{"formula": "Ba7Zr(BO3)6", "sg": "R-3, no. 148", "xc": "r²SCAN", "mean Ba Bader volume [Å³]": 24.3, "mean Zr Bader volume [Å³]": 10.0, "mean B Bader volume [Å³]": 1.7, "mean O Bader volume [Å³]": 16.3}